DFT results

1. Sr2AgAsTe in P63/mmc: r2SCAN+rVV10 bulk modulus B$_{0}$ 48 GPa
2. Cd30SnSe24S8 in P-43m, (210) surface: r2SCAN+rVV10 (remark: may be polar) E$_{surf}$ 0.68 J m⁻²
3. monoclinic Cd$_{4}$Ta$_{2}$O$_{9}$ in P2$_{1}$/c: HSE calculated energy band gap 3.82 eV
4. orthorhombic Al$_{2}$CO in Pna2$_{1}$: the study of doping limits (r2SCAN, against HSE06's band edges) VBM-referenced Fermi energy at the hole-doping limit 1.12 eV, E$_{CBM}$ − E$_{pin}$ for n-type doping 0.95 eV, min(n-type doping limit below CBM, p-type doping limit above VBM) 0.95 eV